Computed values

FePdP (iron palladium phosphide) (space group P4/nmm, No. 129), (1 0 0) face, 10.8 Å film by PBEsol+SOC (remark: doubtful: it includes the strain energy of another functional's geometry) => surface energy 1.97 J/m2
Ag-Cu-In compound Ag2Cu2In (space group R-3m, No. 166), (10-11) face, 7.5 Å film by DFT-HSE06 (remark: doubtful: it includes the strain energy of another functional's geometry) => surface energy 0.54 J/m2